DFT results

ordered AlP0.625As0.375 (Amm2, orthorhombic), Amm2 ordering, 38% unlike pairs / SOGGA11 / volume: 21 Å³ per atom
Mn6S4SeTe (Cm, monoclinic), +1.5% axial strain in the [001] direction / SevenNet-0 (machine-learned potential) (remark: not the ground state) / volume: 25 Å³ per atom